Calculated properties

r²SCAN run on Ti2Sn (space group I4/mmm), neutral Ti-on-Sn antisite, 27-atom cell finished: average outward breathing displacement of the defect's nearest neighbours = 0.008 Å, max. displacement of host atoms = 0.127 Å
PET-OMat-S (machine-learned potential) run on PdAuAg4 (space group C2/m), neutral Ag vacancy (next to 7 Ag, 2 Au and 3 Pd), 36-atom cell, from the pure elements finished: formation energy = 0.88 eV
GAM run on (010) RbAu2AsS4 surface (space group I222, #23), thickness t = 11.8 Å finished: calculated smallest valence-to-conduction band gap at the same k-point = 1.928 eV
r2SCAN+rVV10 run on calcium gold germanide (CaAu6Ge2) (space group P4/mmm, #123), point defect Va_Au^0 (12-fold site), 36 atoms/cell finished: DOS near EF (about ±0.4 eV) = 0.286 states/eV per atom
r²SCAN run on Sc6In2O (space group Fm-3m) finished: DOS near EF (about ±0.4 eV) = 1.026 states/eV per atom
PET-OMat-S (machine-learned potential) run on La-Ni-Ga compound LaNi2Ga5 (space group Immm, #71) finished: atomic volume = 17.3 Å^3/atom
r²SCAN run on (100) AgHg2BSe4 surface (space group I-4, #82), thickness t = 8.6 Å finished: E_surf = 0.31 J/m^2
r²SCAN run on barium titanium fluoride (BaTiF6) (space group R-3m, #166), (11-20) slab, thickness t = 14.8 Å finished: calculated band gap = 5.03 eV
TPSS run on Y4N2BrCl5 (space group Cm, #8) (remark: doubtful: it includes the strain energy of another functional's geometry) finished: E_mix (ref. Y2NCl3 and Y2NBr3, both C2/m) = -0.900 meV/atom
HSE run on anti-K2NiF4-type K4OBr2, point defect H_i^0, 35 atoms per supercell, pure elements as reference (remark: doubtful: it includes the strain energy of another functional's geometry) finished: formation energy = 0.29 eV
HISS run on ScAlO3 perovskite (space group Pnma), Ta substituting for Al, 1 in 8 (remark: doubtful: differences from other cells or methods may come from unequal k-meshes, smearings or other settings) finished: maximum site-projected spin moment = 0.775 μ_B
MACE-MPA-0 (machine-learned potential) run on ZnAuAg3 (space group Cm) finished: atomic volume = 17.3 Å^3/atom
BEEF-vdW run on In4AlP2As3 (space group Imm2, #44), point defect Ge_P (next to 4 In), on 1 of 6 sublattice sites finished: calculated largest energy gap near the Fermi level = 0.252 eV, calculated energy gap between occupied and unoccupied states = 0.000 eV
HSE run on InSeO3F (space group P21/m, #11), point defect As_O (2-fold site), on 1 of 12 sublattice sites finished: calculated largest energy gap near the Fermi level = 1.938 eV, calculated energy gap between occupied and unoccupied states = 1.938 eV, M_tot per cell = 1 μ_B, maximum site-projected spin moment = 0.448 μ_B
GGA-PBEsol run on FeCr2Te4 (space group C2/m), Sb substituting for Te (5-fold site), 1 in 16 finished: substitution energy E_sub = 0.29 eV
HSE run on clinopyroxene MgGeO3, point defect Pt_Mg (site 1 of 2), on 1 of 8 sublattice sites finished: a-axis lattice constant = 9.648 Å, b = 8.902 Å, c = 5.237 Å, average nearest-neighbor distance at the 6-coordinate dopant site = 2.236 Å, change in average atomic volume = 1.595 %
GGA-PBEsol run on KNa2 (space group P63/mmc), neutral Na-on-K antisite, 36-atom cell, K-rich finished: formation energy = 0.18 eV
GGA-PBEsol run on ZrMoO4 (space group Cmmm) (remark: without LO-TO splitting) finished: highest phonon wavenumber at q = 0 (without LO–TO splitting) = 749 cm⁻¹
r2SCAN+SOC run on Zr-Ru compound Zr5Ru (space group C2/m, #12), (100) slab, thickness t = 20.5 Å (remark: doubtful: it includes the strain energy of another functional's geometry) finished: E_surf = 1.61 J/m^2
MS0 run on In8PAs6Sb (space group Cm, #8), point defect Va_As^0 (site 4 of 6), 32 atoms per supercell, pure elements as reference (remark: doubtful: it includes the strain energy of another functional's geometry) finished: formation energy = 2.28 eV
GGA-PBEsol run on (11-20) MgCN2 surface (space group R-3m, #166), thickness t = 4.9 Å finished: conduction band minimum below the vacuum level = 1.95 eV
LDA run on sodium copper chromium telluride (Na2Cu2CrTe4) (space group C2/m, #12) finished: net magnetization = 0.31 μB/atom
r2SCAN+D3(BJ)-ATM run on Au-In-Bi compound Au3In4Bi3 (space group P3m1, #156), point defect Zn_Au (next to 3 Au and 4 In), on 1 of 9 sublattice sites finished: DOS near EF (about ±0.4 eV) = 0.374 states/eV per atom
MS1 run on BaGdO2 (space group R-3m), (11-20) surface, 3.5 Å film finished: net magnetization = 1.99 μB/atom
AM05 run on Ru2RhAl3 (space group P4/mmm) finished: DOS near EF (about ±0.4 eV) = 0.577 states/eV per atom
r2SCAN+D3(BJ)-ATM run on Au-Ag-In compound Au2Ag2In (space group R3m, #160), point defect Va_Au^0 (next to 9 Au and 3 In), 35 atoms/cell finished: DOS near EF (about ±0.4 eV) = 0.311 states/eV per atom
HSE06+D3(BJ) run on zirconium molybdenum vanadium sulfide (ZrMo2VS8) (space group Pmm2, #25), point defect Te_S (next to 2 Mo and 1 V), on 1 of 16 sublattice sites (remark: doubtful: it includes the strain energy of another functional's geometry) finished: substitution energy E_sub = 0.92 eV
rVV10 run on Ge2BiSb3Te8 (space group Cm, #8), point defect Va_Te^0 (site 4 of 8), 42 atoms per supercell, pure elements as reference finished: formation energy = 1.64 eV
PET-MAD-S 1.6 (machine-learned potential) run on Mg2Ir2Al (space group Immm) finished: shear modulus (VRH average) = 49.82 GPa, Young's modulus (Voigt–Reuss–Hill average) = 130.2 GPa, νH = 0.306, vL (polycrystal) = 4.442 km/s, transverse wave speed cT in a polycrystalline solid = 2.347 km/s, θD^el = 304.5 K
r²SCAN run on La2CoPt3Ge4 (space group C222), Pd substituting for Pt (4-fold site), 1 in 9 finished: DOS near EF (about ±0.4 eV) = 0.481 states/eV per atom, spin polarization near EF = -5.18 %, M_tot per cell = 4.244 μ_B, maximum site-projected spin moment = 1.540 μ_B
r²SCAN run on hafnium titanium nitride (Hf2TiN3) (space group P21/m, #11), point defect S_N (next to 5 Hf and 1 Ti), on 1 of 12 sublattice sites finished: a-axis lattice constant = 5.515 Å, b = 3.196 Å, c = 7.787 Å, average nearest-neighbor distance at the 6-coordinate dopant site = 2.437 Å, change in average atomic volume = 4.205 %
r²SCAN run on hafnium titanium oxide (HfTi2O) (space group Cmmm, #65), (100) slab, thickness t = 4.6 Å finished: E_surf = 1.96 J/m^2